wolframite InNbO<sub>4</sub> by hybrid DFT (HSE06) -> calculated VBM–CBM gap 4.8 eV
Mg3Hg2Ga (Pmma) by DFT (r2SCAN) -> magnetization M 0.0 μB per atom
wolframite-type ScTaO4 (P2/c) by r2SCAN+rVV10 -> crystallographic density D<sub>x</sub> 6.95 g/cm3, E<sub>hull</sub> (compound itself excluded from the hull) -74 meV per atom, crystal binding energy relative to isolated atoms 7.52 eV atom⁻¹
AgBi<sub>2</sub>S<sub>3</sub>Cl (#11) by DFT (r2SCAN) -> high-frequency dielectric constant 10.66
YRu<sub>3</sub>Si<sub>2</sub> (#191) by DFT (r2SCAN) -> electron velocity at the Fermi level 5.37 10⁵ m/s
La<sub>2</sub>Ni<sub>3</sub>Bi<sub>4</sub> (#99) by the learned potential PET-OMATPES, at its own relaxed structure and not DFT's -> MLIP-relaxed volume 23.88 A^3/atom, formation energy E<sub>f</sub> from a purely MLIP-based relaxation -0.511 eV atom⁻¹, energy above hull after MLIP-only relaxation 65 meV per atom
WMoB<sub>2</sub> (#38) by DFT (r2SCAN) -> magnetization M 0.0 μB per atom
NaSn<sub>2</sub>Cl<sub>5</sub> (#140) by r2SCAN+rVV10 -> volume per atom 25 A^3/atom
half-Heusler LiZnSb by DFT (r2SCAN) -> crystallographic density D<sub>x</sub> 5.28 g/cm3, E<sub>hull</sub> (compound itself excluded from the hull) -48 meV per atom, crystal binding energy relative to isolated atoms 2.32 eV atom⁻¹; vs experiment: LiZnSb (GaGeLi type, P63mc): density = 5.222 g/cm³
AcTe<sub>3</sub>S (#11) by r2SCAN+rVV10 -> fraction of incident solar radiation absorbed by a flat surface 42 %, plasmonic quality factor −ε<sub>1</sub>/ε<sub>2</sub> at 633 nm 0.63, reflectance (633 nm) 53 %
RbAc2CuSe4 (Cmcm) by DFT (r2SCAN) -> crystallographic density D<sub>x</sub> 5.98 g/cm3, E<sub>hull</sub> (compound itself excluded from the hull) 11 meV per atom, crystal binding energy relative to isolated atoms 4.55 eV atom⁻¹
Rb<sub>2</sub>Ge<sub>2</sub>O<sub>5</sub> (#155) by r2SCAN+rVV10 -> E<sub>form</sub> -1.9 eV atom⁻¹
Nb3Fe3C (Fd-3m) by DFT (r2SCAN) -> E<sub>form</sub> -0.3 eV atom⁻¹
Zr<sub>2</sub>OsN<sub>2</sub> (#139) by phonons alone in PBEsol, at 300 K -> electron mean free path at 300 K 4.5 nm
Li<sub>2</sub>PdCd (#225) by r2SCAN, for the best-conducting or the mean polarisation -> lowest plasmon energy (best-conducting or mean polarization) 6.96 eV
Ba<sub>2</sub>Ge (#62) by r2SCAN+rVV10 -> DOS effective mass of electrons m<sub>de</sub> 0.323 m_0, effective electron mass m<sub>n</sub>* in the direction of lowest mass 0.216 m_0, electron effective mass in the heaviest direction 0.754 m_0, splitting between the lowest and next conduction bands at the conduction band minimum 0.74 eV, DOS effective mass m<sub>d</sub>* for holes 0.679 m_0, lowest hole effective mass in any crystal direction 0.21 m_0